| Compound | Symmetry | Case | expt. | Theory | Remark | Result |
|---|---|---|---|---|---|---|
| Zn2Zr3Sc2 | R3m | - | - | PBEsol | - | V/N 20 Å^3/atom |
| Hf5Si4 | P63/mcm | As_Si defect (8-fold site), 6.25% As | - | GAM | - | electronic density of states near the Fermi level (within about 0.4 eV) 0.411 states/eV per atom |
| Nb2ScYO8 | I-4 | - | - | HSE06 | doubtful: it includes the strain energy of another functional's geometry | mixing energy relative to YNbO4 and ScNbO4 in the I41/a structure 13.30 meV/atom |
| SnAg4Pd | - | thin film exposing the (100) face, about 9 Å thick (on the ordered crystal's own axes), with Cu for the outermost Ag | - | TM | - | electronic density of states near the Fermi level (within about 0.2 eV) 0.423 states/eV per atom |
| Zn2HgMgSeS3 | Cm | - | - | OFR2 | - | E_form -0.8 eV atom⁻¹ |
| Zn3NiZr2 | - | thin film exposing the (10-10) face, about 9 Å thick (on the ordered crystal's own axes), with Ag for the outermost Zn | - | HSE12 | - | calculated band gap E_g 0.0 eV |
| NiPtFe2 | I-4m2 | (100) face, 3.7 Å film | - | PET-OMat-S (machine-learned potential) | - | γ_surf 2.2 J/m² |
| Hf5C4N | C2/m | (110) face, 12.3 Å film | - | PBEsol | - | work function 3.6 eV |
| InPt7 | Fm-3m | Ag_In defect, 1 in 4 | - | PBEsol | - | electronic density of states near the Fermi level (within about 0.4 eV) 1.014 states/eV per atom |
| HfCl2Br2 | P2/c | Bi_Hf defect, 1 in 6 | - | MS-B86bl | - | net spin magnetic moment per cell 0.999 μ_B; maximum spin magnetic moment on a single atom 0.170 μ_B |
| Zr7TaC4 | P3m1 | - | - | PBEsol | - | V/N 16 Å^3/atom |
| La5NS4 | R-3m | (100) face, 13.6 Å film | - | HSE06 | - | calculated band gap E_g 0.0 eV |
| Mo2AsS2 | P21/m | (010) face, 7.9 Å film | - | HSE06 | - | work function 4.4 eV |
| TlO4Br | Pnma | (001) face, 7.6 Å film | - | PBEsol | - | γ_surf 0.1 J/m² |
| MoO3 | P1 | neutral O vacancy (site 9 of 12), 32-atom cell | undoped MoO3 (Pnma): optical gap 3.05 eV (direct edge, optical spectra) | mBEEF | - | calculated maximum gap around the Fermi energy 1.626 eV; calculated occupied-unoccupied gap 0.000 eV |
| SnCd4GeO8 | C2/m | Ge_i (q = 0) defect, 28-atom cell, from the pure elements | - | PBEsol | - | E_form 1.3 eV |